Si(100)-(2×1), with one H on each dimer atom, reaction Si-H* + GaMe3 → Si-GaMe2* + CH4 (ligand exchange on a hydrogen-ended surface), 1.18 nm² cell | transition-state theory on r²SCAN+rVV10 (remark: not checked against measurements) | log k (base 10, s⁻¹) referenced to the adsorbed state, T = 300 °C: 3.4 | log k (base 10, s⁻¹) referenced to the adsorbed state, T = 400 °C: 4.7